monoclinic Ti2Mo9Cu (C2/m), +1.12% [100]/[001] shear strain by GGA-PBEsol (remark: doubtful) → shear stress τ 1.018 GPa
alpha-titanium, biaxial ε∥ = +0.8%, (0001) plane by MEAM (force field) → E_strain 1.302 meV/atom, average in-plane stress (σxx + σyy)/2 (tensile > 0) 1.457 GPa
Nb3Mo3AgAl (Pmm2), -1.2% uniaxial strain along [010] by DFT-LDA → density of electronic states g(E) within roughly 0.2 eV on either side of the Fermi level 1.089 states/eV per atom
FeCoAs2 (Pmn21), +1.2% biaxial strain in the (001) plane by GGA-PBEsol → mean atomic volume 13.0 Å³/atom
rhombohedral Cd6HgTe7 (R3m), -3% uniaxial deformation along [0001] by RPBE → E_strain 4.395 meV/atom, uniaxial stress (+ tensile, − compressive) -1.215 GPa
monoclinic CrTaTe4 (P2/m), +2% [010] uniaxial strain, lateral dimensions fixed by DFT-LDA → density of electronic states g(E) within roughly 0.2 eV on either side of the Fermi level 0.451 states/eV per atom, spin polarisation in the vicinity of the Fermi level 3.94 %, largest on-site spin moment 2.719 μ_B
ZrSnS4 (P3m1) by HSE06@PBE → computed Eg^dir 2.507 eV
Li2MnCoP2 (P-4m2), -0.5% biaxial strain in the (001) plane by MACE-MPA-0 (machine-learned potential) (remark: without LO-TO splitting) → highest optical phonon frequency at Γ 356 1/cm
lutetium cobalt oxide perovskite (Pnma) by PBE+U → largest on-site spin moment 0.000 μ_B
trigonal Au3Cd2 (P-3m1) by GGA-PBEsol → density of electronic states g(E) within roughly 0.2 eV on either side of the Fermi level 0.307 states/eV per atom
tetragonal Cd2SSe (P-4m2), biaxial ε∥ = -1.5%, (001) plane by HSE06@PBE → computed Eg^dir 1.606 eV
tetragonal TiCrCN (P4/mmm) by GGA-PBE (remark: not the ground state) → lowest q = 0 optical phonon frequency ν_opt (minus sign if imaginary) 172.5 1/cm
SnGe9Si6 (P3m1), +2.4% biaxial strain in the (0001) plane by GGA-PBE → lattice parameter a 4.121 Å, c-axis length 26.25 Å, density ρ 4.047 g/cc, mean distance to the closest neighbouring atom 2.466 Å, d_min(Sn–first shell) 2.598 Å, longest center-to-vertex distance in the Sn coordination polyhedron 2.636 Å
tetragonal AgLiZnS2 (I-4m2) by SevenNet-0 (machine-learned potential) → mean atomic volume 18.2 Å³/atom
MgCd5S6 (Cm) by GGA-PBE → mean atomic volume 25.5 Å³/atom
hexagonal TiOsP (P-62m) by GGA-PBEsol → lattice parameter a 6.217 Å, c-axis length 3.680 Å, density ρ 10.88 g/cc, mean distance to the closest neighbouring atom 2.445 Å; vs measured: a = 6.285, c = 3.625 Å (ordered Fe2P type)